Calculated properties

Formula	Case	Method	Remark	Classical electron capture barrier at charge 0 from the configuration coordinate diagram [eV]	ΔE_b for e⁻ capture (Marcus), initial charge state 0 [eV]
monoclinic hafnium oxide	Br_{O} center, on the O site with 3 Hf neighbours at a mean 2.08 Å, net spin 1 μB at charge 0 and 0 μB at charge -1	HSE	such barriers missed their lab check, and real ones can be far lower	0.06	0.06